Relaxed structures from a DFT study of W on Hf's site near the interface of amorphous HfO2 on monolayer WSe2

They can include metastable forms and reference structures, such as a clean host or a free molecule. Learned potentials proposed many of the starting structures, and made any amorphous part.

A periodic cell (H8Hf49O104Se32W17, charge +2), relaxed in r2SCAN+rVV10:
210
Lattice="13.1978 0 0 0 11.4296 0 0 0 20.1295" pbc="T T T"
Se 6.927 3.492 1.549
Se 8.592 6.377 1.543
Se 1.957 0.635 1.621
Se 8.609 0.643 1.553
Se 11.899 0.647 1.599
Se 5.266 0.665 1.586
Se 0.332 3.486 1.588
Se 3.596 3.467 1.619
Se 10.268 3.488 1.563
Se 1.97 6.359 1.612
Se 5.245 6.353 1.57
Se 11.897 6.351 1.569
Se 0.332 9.219 1.59
Se 3.602 9.242 1.611
Se 6.947 9.235 1.573
Se 10.258 9.227 1.576
W 8.601 2.549 3.213
W 6.934 5.411 3.197
W 10.241 5.402 3.217
W 5.274 8.271 3.225
W 8.597 8.277 3.222
W 11.887 8.251 3.248
W 6.949 11.145 3.225
W 10.24 11.127 3.248
W 1.954 2.534 3.289
W 11.882 2.546 3.264
W 5.285 2.559 3.252
W 0.307 5.388 3.253
W 3.626 5.393 3.25
W 1.976 8.28 3.267
W 0.324 11.108 3.286
W 3.629 11.126 3.271
Se 11.867 0.646 4.939
Se 5.306 0.655 4.912
Se 8.59 0.659 4.901
Se 0.303 3.507 4.944
Se 3.618 3.498 4.924
Se 6.971 3.52 4.862
Se 10.218 3.512 4.899
Se 11.859 6.35 4.918
Se 1.951 6.355 4.882
Se 5.303 6.352 4.881
Se 8.58 6.358 4.866
Se 0.319 9.199 4.943
Se 3.647 9.212 4.929
Se 6.935 9.229 4.88
Se 10.235 9.216 4.91
Se 1.98 0.623 4.953
H 2.863 6.206 6.773
H 8.48 7.62 7.099
O 5.406 3.191 7.298
H 0.266 0.333 7.519
O 3.458 6.282 7.556
O 0.984 2.047 7.716
O 13.184 10.874 7.786
O 10.972 2.532 7.885
H 7.221 6.017 7.97
O 8.419 8.076 7.952
O 7.423 1.28 8.221
O 2.618 9.43 8.193
O 4.248 0.913 8.377
Hf 4.759 4.895 8.361
O 6.397 6.333 8.366
O 13.156 5.014 8.525
O 0.937 7.648 8.518
W 5.805 1.95 8.561
Hf 12.743 3.136 8.575
O 3.195 3.78 8.942
O 11.892 8.604 8.937
O 6.163 10.295 8.946
O 10.655 6.304 9.042
Hf 2.374 1.889 9.058
Hf 2.826 7.483 9.127
Hf 0.579 9.643 9.126
Hf 6.65 8.305 9.243
O 4.649 8.4 9.294
Hf 3.981 10.357 9.297
Hf 10.017 8.183 9.372
Hf 10.131 2.105 9.549
O 5.982 3.617 9.56
Hf 12.685 6.641 9.557
O 8.808 3.746 9.653
O 9.826 11.416 9.741
O 2.148 0.028 9.804
O 8.316 9.317 10.003
Hf 7.724 11.298 9.96
O 4.341 5.879 10.067
O 11.97 1.351 10.177
O 0.96 2.915 10.176
O 5.972 1.334 10.365
O 11.38 3.638 10.367
O 1.879 6.262 10.591
O 2.25 9.073 10.603
Hf 9.96 5.185 10.717
O 8.989 7.023 10.914
Hf 7.36 3.216 11.049
Hf 2.517 4.307 10.994
O 13.094 10.562 10.959
O 8.452 1.467 11.143
O 3.346 2.271 11.051
O 13.195 7.968 11.173
O 6.387 7.96 11.292
O 10.594 9.041 11.25
O 4.285 10.729 11.323
Hf 11.208 11.132 11.31
O 11.658 6.051 11.403
O 7.097 10.559 11.74
Hf 12.773 2.655 11.794
Hf 5.215 6.204 11.914
Hf 1.777 10.973 11.851
O 6.644 4.837 12.089
Hf 8.542 8.771 12.1
O 9.014 4.094 12.182
Hf 1.762 7.753 12.154
Hf 4.569 1.369 12.345
O 1.021 4.254 12.324
O 3.897 4.712 12.381
O 3.89 7.851 12.372
O 0.826 1.238 12.645
O 11.26 1.333 12.566
Hf 5.322 9.435 12.593
O 6.46 2.259 12.729
Hf 11.754 7.67 12.684
O 9.414 10.664 12.921
Hf 7.732 0.557 13.241
O 1.495 9.495 13.181
O 3.075 0.273 13.258
O 11.929 3.724 13.318
O 0.472 7.143 13.607
O 9.8 8.085 13.569
O 7.139 8.837 13.619
O 5.662 11.356 13.592
O 12.022 9.488 13.74
O 3.755 2.53 13.929
Hf 7.876 4.149 13.898
O 8.688 2.178 14.005
O 5.231 6.321 14.021
Hf 0.149 5.078 14.127
O 8.016 6.162 14.117
O 11.488 6.192 14.139
Hf 10.662 2.422 14.22
Hf 1.958 1.537 14.462
Hf 4.198 4.4 14.481
O 2.61 5.705 14.495
O 4.821 9.045 14.585
O 0.799 3.148 14.813
Hf 10.332 9.978 14.819
O 6.191 3.962 14.986
O 10.675 0.569 15.07
O 9.629 4.267 15.115
Hf 6.669 7.506 15.079
Hf 9.79 6.469 15.171
Hf 0.402 9.341 15.15
O 7.72 11.351 15.152
Hf 3.512 7.353 15.262
O 1.256 11.266 15.419
Hf 5.615 10.76 15.562
O 2.244 8.747 15.824
O 10.255 8.297 16.018
O 11.534 2.637 16.091
O 13.187 5.16 16.114
O 12.015 10.158 16.213
O 7.981 6.905 16.447
O 5.211 7.102 16.378
O 2.35 2.085 16.475
O 4.194 4.055 16.544
O 6.066 1.166 16.635
O 13.191 7.847 16.646
O 6.631 9.365 16.601
O 4.028 11.098 16.806
O 8.105 2.901 16.86
Hf 0.264 3.228 16.889
O 9.606 10.676 16.932
Hf 11.447 0.586 17.043
Hf 8.257 0.808 17.001
Hf 6.175 3.401 17.004
O 2.963 6.568 17.035
O 10.188 5.835 17.116
Hf 10.111 3.742 17.252
Hf 1.945 0.139 17.4
O 0.107 1.191 17.57
Hf 12.431 6.178 17.827
O 9.964 1.672 17.895
Hf 1.736 8.004 17.852
Hf 10.632 9.008 17.884
O 6.472 5.136 17.989
Hf 3.205 3.12 18.111
O 11.925 4.14 18.125
Hf 4.733 6.427 18.197
Hf 8.153 6.412 18.32
O 1.393 9.945 18.299
Hf 5.062 0.53 18.434
O 1.411 3.76 18.384
O 7.3 0.034 18.561
O 5.235 2.607 18.624
O 8.81 8.418 18.648
Hf 6.969 9.402 18.578
O 3.112 1.132 18.798
O 11.382 7.527 18.836
O 11.53 10.683 18.767
O 9.003 4.568 18.926
O 0.82 6.612 18.881
O 6.434 7.457 18.905
O 3.649 8.035 18.929
H 12.424 10.566 19.125
O 3.616 4.971 19.159
H 4.124 8.875 19.175
O 5.196 10.107 19.175
H 2.701 5.297 19.289
H 8.478 3.977 19.483

A periodic cell (H8Hf49O104Se32W17, net moment 2 μB), relaxed in r2SCAN+rVV10:
210
Lattice="13.1978 0 0 0 11.4296 0 0 0 20.1295" pbc="T T T"
Se 6.892 3.482 1.549
Se 1.918 0.623 1.605
Se 8.569 0.636 1.568
Se 11.853 0.635 1.599
Se 5.233 0.652 1.582
Se 0.284 3.482 1.585
Se 3.559 3.456 1.6
Se 10.223 3.477 1.573
Se 5.213 6.349 1.56
Se 11.861 6.339 1.583
Se 1.931 6.351 1.603
Se 8.559 6.368 1.556
Se 0.291 9.205 1.592
Se 3.566 9.235 1.604
Se 6.921 9.228 1.574
Se 10.219 9.219 1.583
W 5.244 2.549 3.245
W 8.555 2.544 3.226
W 3.584 5.386 3.234
W 6.89 5.398 3.198
W 10.206 5.388 3.228
W 5.241 8.267 3.217
W 8.559 8.271 3.234
W 6.905 11.133 3.232
W 1.915 2.524 3.271
W 11.841 2.535 3.268
W 0.28 5.383 3.259
W 11.848 8.243 3.255
W 1.941 8.264 3.264
W 0.286 11.101 3.28
W 3.59 11.121 3.263
W 10.201 11.118 3.259
Se 1.942 0.622 4.946
Se 11.836 0.635 4.944
Se 5.259 0.651 4.913
Se 8.542 0.65 4.915
Se 0.275 3.495 4.939
Se 3.571 3.49 4.902
Se 6.913 3.509 4.877
Se 10.18 3.499 4.911
Se 1.932 6.343 4.898
Se 5.252 6.349 4.867
Se 8.538 6.342 4.866
Se 11.83 6.339 4.926
Se 0.289 9.192 4.941
Se 3.611 9.207 4.921
Se 6.891 9.219 4.888
Se 10.197 9.207 4.922
H 2.856 6.202 6.992
H 8.429 7.44 7.101
O 5.191 3.103 7.269
H 7.235 5.789 7.386
H 0.362 0.355 7.563
O 3.557 6.331 7.656
O 0.936 2.135 7.77
O 0.122 10.863 7.755
O 10.979 2.507 7.861
O 8.323 7.986 7.893
O 6.539 6.033 8.007
O 3.966 1.009 8.245
Hf 4.835 4.719 8.347
O 2.764 9.465 8.263
W 5.855 1.774 8.508
O 13.093 5.084 8.52
Hf 12.68 3.203 8.644
O 6.09 11.146 8.621
O 1.103 7.643 8.688
O 7.91 1.576 8.77
O 11.912 8.649 8.879
O 10.588 6.432 8.988
Hf 2.39 1.974 9.064
O 3.11 3.963 9.123
Hf 3.094 7.633 9.192
O 5.035 8.712 9.19
Hf 0.659 9.653 9.153
Hf 4.103 10.608 9.225
Hf 9.938 8.301 9.257
Hf 9.951 2.04 9.415
Hf 6.728 7.636 9.394
O 6.029 3.62 9.516
Hf 12.598 6.736 9.498
O 8.81 3.792 9.659
O 2.104 0.079 9.831
O 9.785 11.262 9.757
O 4.977 6.261 9.923
O 8.052 9.247 9.871
Hf 7.684 11.299 9.958
O 11.767 1.329 10.297
O 0.849 2.929 10.257
O 11.319 3.66 10.339
O 5.989 1.378 10.534
O 8.646 6.976 10.605
Hf 9.857 5.195 10.674
O 2.359 6.314 10.72
O 2.255 9.121 10.686
Hf 7.319 3.089 10.948
O 13.03 10.531 10.956
O 3.269 2.278 11.1
Hf 2.408 4.271 11.095
O 0.03 7.852 11.168
O 10.459 8.954 11.166
O 8.516 1.384 11.338
O 11.53 6.112 11.34
O 4.377 10.768 11.28
Hf 11.124 11.109 11.365
O 6.402 7.908 11.522
Hf 12.623 2.663 11.814
O 7.109 10.495 11.773
Hf 1.721 11.033 11.825
O 6.651 4.794 12.027
Hf 5.204 6.162 11.959
Hf 8.44 8.72 12.047
O 9.068 4.104 12.199
Hf 1.783 7.768 12.168
Hf 4.611 1.376 12.278
O 0.878 4.407 12.339
O 3.922 4.659 12.361
O 3.893 7.887 12.435
Hf 5.322 9.444 12.595
O 0.801 1.301 12.656
O 11.274 1.265 12.746
Hf 11.711 7.644 12.674
O 6.475 2.329 12.795
O 9.423 10.62 12.917
O 3.071 0.276 13.197
Hf 7.739 0.571 13.198
O 1.42 9.549 13.178
O 11.904 3.723 13.393
O 9.722 7.854 13.38
O 5.688 11.39 13.602
O 0.45 7.234 13.678
O 7.159 8.876 13.714
O 11.876 9.512 13.65
Hf 7.794 4.093 13.789
O 3.751 2.524 13.938
O 8.621 2.18 14.076
O 7.935 6.111 14.101
O 5.201 6.301 14.073
Hf 0.142 5.119 14.181
O 11.507 6.182 14.151
Hf 10.599 2.454 14.275
Hf 1.972 1.544 14.419
Hf 4.186 4.376 14.511
O 2.601 5.712 14.493
O 4.788 9.06 14.611
O 0.858 3.203 14.831
Hf 10.211 10.091 14.832
O 6.173 3.97 15.019
Hf 0.345 9.382 15.016
O 9.597 4.254 15.113
Hf 9.747 6.423 15.096
Hf 6.671 7.473 15.08
O 7.847 11.22 15.127
O 10.35 0.673 15.312
Hf 3.503 7.355 15.267
O 1.292 11.25 15.386
Hf 5.702 10.72 15.535
O 2.07 8.637 15.807
O 10.163 8.331 15.866
O 11.985 10.29 16.027
O 11.577 2.639 16.099
O 0.022 5.2 16.195
O 7.996 6.821 16.425
O 5.2 7.128 16.401
O 2.359 2.069 16.475
O 6.148 1.138 16.566
O 4.192 4.032 16.557
O 6.695 9.312 16.588
O 12.889 8 16.848
O 4.083 11.068 16.77
Hf 8.367 0.795 16.916
O 8.149 2.89 16.914
Hf 0.303 3.218 16.888
Hf 6.218 3.408 17.005
Hf 11.466 0.567 17.145
O 10.27 5.828 17.054
O 2.955 6.591 17.055
O 9.677 10.594 17.12
Hf 10.127 3.741 17.247
Hf 2 0.125 17.36
O 0.151 1.176 17.572
Hf 10.863 8.874 17.73
Hf 1.685 8.009 17.846
Hf 12.39 6.102 17.935
O 10.015 1.682 17.967
O 6.463 5.134 18.01
Hf 3.24 3.091 18.117
O 11.934 4.086 18.18
Hf 4.755 6.463 18.215
Hf 8.19 6.435 18.313
O 1.421 9.956 18.314
Hf 5.135 0.494 18.375
O 1.442 3.731 18.401
O 7.36 0.043 18.489
Hf 7.112 9.417 18.53
O 5.276 2.571 18.599
O 8.894 8.364 18.564
O 11.769 10.516 18.69
O 3.169 1.091 18.77
O 9.047 4.597 18.921
O 0.828 6.612 18.903
O 11.282 7.406 18.933
O 6.479 7.481 18.899
O 3.628 8.077 18.912
H 12.709 10.393 18.925
O 3.644 4.97 19.145
H 4.126 8.907 19.145
O 5.296 10.098 19.146
H 2.723 5.283 19.253
H 8.513 3.997 19.458

A periodic cell (H8Hf49O104Se32W17, charge -1, net moment 1 μB), relaxed in r2SCAN+rVV10:
210
Lattice="13.1978 0 0 0 11.4296 0 0 0 20.1295" pbc="T T T"
Se 5.238 0.647 1.535
Se 8.568 0.654 1.542
Se 6.877 3.512 1.549
Se 8.591 6.392 1.451
Se 1.913 0.624 1.589
Se 11.854 0.649 1.581
Se 3.543 3.449 1.579
Se 0.281 3.491 1.569
Se 10.218 3.491 1.559
Se 5.22 6.334 1.552
Se 11.863 6.341 1.578
Se 1.932 6.36 1.576
Se 0.292 9.21 1.575
Se 3.566 9.238 1.587
Se 6.929 9.231 1.552
Se 10.216 9.229 1.571
W 5.202 2.512 3.222
W 8.553 2.551 3.205
W 0.299 5.39 3.245
W 3.551 5.37 3.212
W 10.166 5.417 3.207
W 6.999 5.482 3.171
W 8.56 8.225 3.206
W 1.94 8.262 3.246
W 5.241 8.27 3.191
W 11.851 8.253 3.237
W 3.605 11.132 3.241
W 6.908 11.147 3.205
W 10.197 11.141 3.238
W 1.906 2.525 3.254
W 11.841 2.548 3.25
W 0.282 11.104 3.262
Se 6.892 3.539 4.826
Se 5.261 6.336 4.824
Se 1.942 0.62 4.925
Se 5.269 0.643 4.908
Se 11.834 0.647 4.925
Se 8.536 0.665 4.894
Se 0.271 3.501 4.926
Se 3.561 3.485 4.883
Se 10.171 3.514 4.887
Se 11.827 6.343 4.898
Se 1.939 6.352 4.894
Se 8.566 6.366 4.919
Se 0.289 9.196 4.921
Se 3.619 9.21 4.895
Se 6.897 9.22 4.854
Se 10.187 9.214 4.891
H 2.915 6.24 6.929
H 8.438 7.453 7.091
O 5.186 3.086 7.264
H 7.185 5.859 7.299
H 0.372 0.344 7.537
O 3.568 6.327 7.65
O 0.949 2.128 7.765
O 0.128 10.861 7.762
O 10.987 2.5 7.856
O 8.326 7.986 7.895
O 6.537 6.038 7.992
O 3.974 0.993 8.243
Hf 4.846 4.711 8.323
O 2.768 9.457 8.264
W 5.865 1.764 8.494
O 13.104 5.074 8.527
Hf 12.691 3.192 8.629
O 6.099 11.132 8.624
O 1.107 7.636 8.685
O 7.918 1.565 8.767
O 11.918 8.644 8.875
O 10.594 6.426 8.984
Hf 2.404 1.967 9.055
O 3.122 3.957 9.117
Hf 0.666 9.646 9.148
Hf 3.099 7.621 9.179
Hf 9.943 8.295 9.247
O 5.038 8.7 9.191
Hf 4.11 10.596 9.224
Hf 9.958 2.032 9.405
Hf 6.735 7.625 9.385
O 6.043 3.616 9.499
Hf 12.603 6.73 9.492
O 8.818 3.781 9.656
O 2.114 0.075 9.834
O 9.791 11.253 9.751
O 4.993 6.246 9.92
O 8.059 9.239 9.876
Hf 7.689 11.29 9.956
O 0.859 2.919 10.248
O 11.776 1.318 10.286
O 11.326 3.65 10.331
O 5.992 1.373 10.526
O 8.649 6.964 10.597
Hf 9.864 5.187 10.665
O 2.372 6.309 10.714
O 2.259 9.117 10.685
Hf 7.323 3.08 10.938
O 13.032 10.521 10.953
O 3.28 2.275 11.096
Hf 2.419 4.264 11.084
O 0.037 7.842 11.162
O 10.464 8.945 11.159
O 8.519 1.374 11.334
O 11.538 6.101 11.334
O 4.391 10.757 11.279
Hf 11.127 11.101 11.356
O 6.408 7.9 11.521
Hf 12.631 2.656 11.801
O 7.113 10.488 11.774
Hf 1.721 11.022 11.821
O 6.656 4.783 12.023
Hf 5.213 6.157 11.955
Hf 8.444 8.709 12.041
O 9.075 4.101 12.193
Hf 1.792 7.761 12.162
Hf 4.617 1.363 12.27
O 0.886 4.399 12.326
O 3.928 4.655 12.356
O 3.9 7.88 12.437
O 0.805 1.292 12.649
Hf 5.332 9.435 12.599
O 11.278 1.259 12.731
Hf 11.718 7.635 12.668
O 6.478 2.317 12.788
O 9.429 10.611 12.91
O 3.075 0.267 13.189
Hf 7.741 0.563 13.195
O 1.421 9.538 13.174
O 11.91 3.717 13.378
O 9.727 7.831 13.363
O 11.879 9.498 13.649
O 5.692 11.381 13.606
O 0.457 7.22 13.667
O 7.17 8.864 13.713
Hf 7.799 4.086 13.783
O 3.758 2.513 13.93
O 8.627 2.173 14.064
O 7.937 6.103 14.102
O 11.515 6.173 14.144
O 5.21 6.295 14.073
Hf 0.149 5.111 14.168
Hf 10.604 2.45 14.261
Hf 1.978 1.535 14.412
Hf 4.194 4.366 14.504
O 2.609 5.701 14.485
O 4.798 9.052 14.613
O 0.862 3.193 14.814
Hf 10.211 10.092 14.828
O 6.179 3.96 15.012
Hf 0.346 9.37 15.018
O 9.6 4.246 15.097
Hf 9.753 6.415 15.089
Hf 6.683 7.468 15.093
O 7.857 11.217 15.123
O 10.365 0.671 15.293
Hf 3.515 7.343 15.263
O 1.295 11.242 15.378
Hf 5.707 10.712 15.543
O 2.082 8.627 15.79
O 10.161 8.329 15.852
O 11.987 10.287 16.021
O 11.583 2.636 16.082
O 0.036 5.191 16.179
O 8.009 6.802 16.433
O 5.209 7.118 16.404
O 2.359 2.067 16.464
O 4.196 4.02 16.545
O 6.153 1.129 16.568
O 6.707 9.309 16.591
O 12.9 7.997 16.818
O 4.084 11.069 16.764
Hf 8.366 0.792 16.917
O 8.151 2.884 16.896
Hf 0.311 3.21 16.875
Hf 6.224 3.413 17.006
O 10.306 5.815 17.023
O 2.962 6.581 17.047
Hf 11.47 0.565 17.134
O 9.681 10.597 17.101
Hf 10.133 3.739 17.231
Hf 2.007 0.121 17.352
O 0.154 1.172 17.561
Hf 10.86 8.871 17.719
Hf 1.692 8.004 17.831
Hf 12.396 6.091 17.916
O 10.018 1.68 17.952
O 6.462 5.135 18.01
Hf 3.243 3.091 18.114
O 11.942 4.075 18.163
Hf 4.756 6.468 18.226
Hf 8.187 6.436 18.338
O 1.42 9.952 18.291
Hf 5.139 0.497 18.384
O 1.445 3.733 18.385
O 7.366 0.043 18.493
O 8.9 8.369 18.54
Hf 7.116 9.419 18.547
O 5.278 2.575 18.589
O 11.76 10.515 18.678
O 3.171 1.092 18.76
O 9.054 4.59 18.889
O 0.831 6.609 18.88
O 11.286 7.398 18.905
O 6.482 7.485 18.892
O 3.627 8.087 18.887
H 12.691 10.397 18.945
O 3.646 4.966 19.131
H 4.122 8.916 19.131
O 5.288 10.088 19.115
H 2.729 5.28 19.263
H 8.56 4.002 19.478

A periodic cell (H8Hf49O104Se32W17, charge -2), relaxed in r2SCAN+rVV10:
210
Lattice="13.1978 0 0 0 11.4296 0 0 0 20.1295" pbc="T T T"
Se 6.955 3.32 1.544
Se 10.289 3.319 1.548
Se 1.994 0.461 1.601
Se 5.298 0.493 1.585
Se 8.628 0.46 1.553
Se 11.922 0.47 1.587
Se 0.365 3.314 1.575
Se 3.638 3.306 1.601
Se 2.009 6.182 1.589
Se 5.285 6.181 1.569
Se 8.613 6.214 1.552
Se 11.928 6.175 1.572
Se 0.359 9.043 1.579
Se 3.641 9.062 1.599
Se 6.972 9.059 1.572
Se 10.278 9.055 1.574
W 5.316 2.382 3.25
W 8.628 2.374 3.203
W 11.909 2.373 3.247
W 0.354 5.222 3.24
W 3.648 5.222 3.247
W 6.965 5.231 3.204
W 10.265 5.228 3.213
W 5.309 8.094 3.226
W 8.622 8.107 3.232
W 11.912 8.083 3.241
W 6.966 10.966 3.231
W 10.268 10.951 3.247
W 1.995 2.36 3.271
W 2.002 8.088 3.252
W 0.356 10.939 3.271
W 3.658 10.956 3.261
Se 2.006 0.457 4.946
Se 5.326 0.481 4.921
Se 8.613 0.487 4.902
Se 11.903 0.477 4.931
Se 0.341 3.336 4.921
Se 3.654 3.321 4.926
Se 7.003 3.328 4.864
Se 10.249 3.335 4.89
Se 1.987 6.178 4.897
Se 5.321 6.169 4.877
Se 8.611 6.183 4.874
Se 11.898 6.174 4.907
Se 0.353 9.029 4.932
Se 3.664 9.033 4.91
Se 10.265 9.043 4.914
Se 6.963 9.053 4.893
H 4.873 7.845 7.092
O 5.745 3.793 7.485
H 8.329 6.924 7.51
H 0.341 0.341 7.685
H 2.209 5.723 7.716
O 3.046 6.22 7.703
O 1.008 2.141 7.776
O 0.049 10.856 7.83
O 11.047 2.56 7.885
O 5.183 7.394 7.89
O 8.303 7.676 8.114
O 3.339 9.505 8.077
O 4.264 1.208 8.341
W 5.944 2.268 8.44
O 0.053 5.136 8.371
Hf 4.745 5.258 8.53
Hf 12.781 3.271 8.617
O 1.035 7.866 8.615
O 7.888 1.619 8.748
O 6.252 10.284 8.787
O 11.805 8.562 8.912
Hf 2.489 2.034 9.078
O 3.197 3.98 9.057
Hf 3.008 7.855 9.104
O 10.715 6.223 9.169
Hf 0.305 9.664 9.339
Hf 4.266 10.716 9.305
Hf 6.548 8.17 9.38
Hf 10.057 2.083 9.461
Hf 9.952 8.044 9.457
O 6.291 6.094 9.634
Hf 12.781 6.655 9.604
O 2.209 0.132 9.723
O 9.813 11.379 9.791
O 8.892 3.78 9.872
Hf 7.732 11.281 9.905
O 8.264 9.204 9.985
O 0.931 3.044 10.218
O 3.909 6.113 10.245
O 4.707 8.779 10.18
O 5.924 1.218 10.28
O 11.486 3.723 10.334
O 11.788 1.394 10.354
O 2.11 9.191 10.539
Hf 7.23 2.913 10.709
O 1.493 6.281 10.714
Hf 10.051 5.13 10.925
Hf 2.497 4.469 11.025
O 13.061 10.764 11.03
O 3.227 2.278 11.1
O 9.125 6.981 11.114
O 13.04 8.204 11.135
O 8.46 1.367 11.347
O 10.524 9.078 11.254
O 4.156 10.917 11.398
O 11.817 6.078 11.467
O 6.522 7.892 11.533
Hf 11.12 11.19 11.471
Hf 5.456 6.06 11.635
O 7.042 10.512 11.681
O 6.922 4.681 11.838
Hf 1.852 11.203 11.762
Hf 12.756 2.742 11.854
Hf 1.655 7.862 12.07
Hf 8.476 8.796 12.132
Hf 4.561 1.444 12.32
O 4.099 4.618 12.275
Hf 5.201 9.388 12.425
O 1.063 4.276 12.45
O 3.655 7.906 12.547
O 6.413 2.321 12.634
O 9.558 4.02 12.562
O 0.848 1.375 12.671
Hf 11.651 7.754 12.66
O 11.293 1.359 12.783
O 9.372 10.705 12.925
O 1.431 9.711 13.071
Hf 7.686 0.581 13.17
O 3.069 0.39 13.312
O 12.031 3.758 13.463
O 5.672 11.405 13.537
Hf 7.819 4.113 13.627
O 0.415 7.346 13.618
O 9.736 8.148 13.62
O 11.881 9.672 13.564
O 5.38 6.304 13.724
O 7.063 8.951 13.686
O 3.79 2.649 13.95
O 8.057 6.133 13.987
O 8.497 2.196 14.116
O 11.478 6.25 14.139
Hf 10.526 2.58 14.214
Hf 0.17 5.179 14.178
Hf 2.015 1.702 14.446
Hf 4.279 4.532 14.398
O 2.633 5.761 14.373
O 4.683 9.113 14.5
Hf 0.395 9.627 14.828
O 6.247 4.024 14.943
Hf 6.677 7.424 14.915
Hf 10.209 10.065 14.857
O 0.903 3.336 14.962
Hf 3.404 7.491 15.052
O 7.811 11.154 15.104
O 9.603 4.285 15.237
Hf 9.776 6.45 15.157
O 10.247 0.738 15.296
Hf 5.688 10.688 15.435
O 1.317 11.37 15.351
O 1.924 8.669 15.73
O 12.026 10.379 15.933
O 10.249 8.329 15.979
O 11.556 2.659 16.076
O 5.108 6.936 16.08
O 13.129 5.304 16.215
O 7.959 6.846 16.338
O 2.507 2.058 16.448
O 6.125 1.159 16.455
O 4.228 4.138 16.519
O 6.576 9.215 16.501
O 4.089 11.039 16.733
Hf 8.389 0.796 16.805
O 8.146 2.866 16.936
Hf 0.229 3.317 16.928
Hf 6.221 3.378 16.892
O 2.882 6.674 16.901
Hf 11.473 0.608 17.068
O 12.769 8.014 17.084
O 9.719 10.591 17.081
O 10.165 5.869 17.163
Hf 2.018 0.163 17.34
Hf 10.09 3.727 17.259
O 0.176 1.231 17.515
Hf 1.628 8.014 17.791
Hf 10.858 8.873 17.83
O 6.473 5.113 17.895
O 10.024 1.676 17.957
Hf 4.7 6.407 17.975
Hf 3.276 3.111 18.051
Hf 12.348 6.156 18.052
O 11.904 4.108 18.206
Hf 8.167 6.396 18.219
Hf 5.15 0.483 18.285
O 1.454 9.974 18.281
O 7.342 11.41 18.337
O 1.469 3.719 18.392
Hf 7.035 9.355 18.42
O 5.292 2.559 18.524
O 8.826 8.345 18.564
O 11.816 10.559 18.645
O 6.382 7.434 18.749
O 3.192 1.1 18.751
O 3.632 8.027 18.79
H 12.768 10.428 18.823
O 8.976 4.558 18.94
O 0.86 6.593 18.927
O 3.656 5 19.09
O 11.205 7.398 19.09
H 4.123 8.833 19.081
O 5.295 10.109 19.139
H 2.74 5.313 19.235
H 8.368 3.953 19.385
